Calculations on ZrSn3S8 (space group C2/m, no. 12) (uniaxial strain ∥ [010]: +1%) with optB88-vdW yield an energy relative to the unstrained cell of 0.794 meV/atom and a uniaxial stress, positive in tension of 1.065 GPa. Calculations on AlB3N4 (space group C2/m) (at 6 GPa) with rVV10 yield a computed band gap of 1.9 eV. Calculations on pyrite-type RhTe2 with GGA-PBEsol yield a density of states within about 0.4 eV of the Fermi level of 0.631 states/eV per atom. With GGA-PBE, we obtain for a free-standing 2D crystal of SnSe an ionization potential of 4.5 eV. With r²SCAN, we obtain for TiSiO4 (space group F-43m, no. 216) a shear modulus (Hill average) of 27.68 GPa, a Young's modulus (Hill average) of 77.19 GPa, an elastic constant C11 of 145.9 GPa, an elastic constant C12 of 109.4 GPa and an elastic constant C44 of 36.60 GPa. Calculations on In2SeS (space group P-3m1, no. 164) with HSE06+D3(BJ)-ATM yield a computed smallest direct gap of 1.341 eV. With GFN1-xTB (tight binding), we obtain for NbMoReWS8 (space group Pmm2) (+2% biaxial strain in the (010) plane) (remark: doubtful: it relaxed to a cell whose proportions differ from the given one's by over 8%) a computed band gap of 0.0 eV. As measured, LiF (Fm-3m) at ambient pressure has a band gap of 14.0 eV. With PBE0@PBE, we obtain for LiF (space group Fm-3m) (at 10 GPa) a computed band gap of 13.5 eV. With optB86b-vdW, we obtain for LiCu4PAs2 (space group P4/mmm, no. 123) (at p = 16 GPa) a density of states within about 0.2 eV of the Fermi level of 0.285 states/eV per atom. With GGA-PBE, we obtain for TaMoCo6 (space group P4/mmm, no. 123) an energy of formation of -0.1 eV per atom. Calculations on TaNbSb2 (space group Pc, no. 7) with SevenNet-0+D3(BJ) (machine-learned potential) yield an energy of formation of -0.1 eV per atom. Calculations on Y2Ni8GaAl (space group Cmmm, no. 65) with r²SCAN yield a density of states within about 0.4 eV of the Fermi level of 0.619 states/eV per atom. Calculations on MgZnSe2 (space group P63mc, no. 186) (at p = 2 GPa) with LDA yield a lattice constant a of 3.999 Å, a lattice constant c of 13.16 Å, a density of 4.512 g/cm³, a mean distance to the nearest neighbour of 2.425 Å, a shortest distance from Mg to its first shell of neighbours of 2.479 Å and a longest distance from Mg to its first shell of neighbours of 2.524 Å. With GGA-PBEsol, we obtain for MgHgZn2O4 (space group P3m1, no. 156) (remark: without LO-TO splitting) a top optical phonon of 608 cm⁻¹. With HSE06@PBE, we obtain for Pb8S2Se3Te3 (space group Pmm2, no. 25) (uniaxial strain ∥ [001]: -1%) a computed smallest direct gap of 0.780 eV. Calculations on L10 PdNi (space group P4/mmm) with r²SCAN yield a longitudinal speed of sound in a polycrystal of 5.328 km/s, a transverse speed of sound in a polycrystal of 2.700 km/s and an elastic Debye temperature of 383.8 K.